Simulation summary

Formula, System, Method, r(Ge–Cl) of the scissile bond [Å], Ge-Cl Mayer bond order (bond broken by the reaction), r(Al–C) of the scissile bond [Å], Al-C Mayer bond order (bond broken by the reaction), r(Ge–C) for the bond made in the reaction [Å], MBO(Ge–C) for the bond formed during the reaction
pre-reaction complex of the gas-phase ligand exchange GeCl3CH3 + Al(CH3)3 → GeCl2(CH3)2 + Al(CH3)2Cl, multiplicity = 1, ωB97X-D3(BJ), 2.16, 0.91, 1.97, 1.05, 3.80, 0.00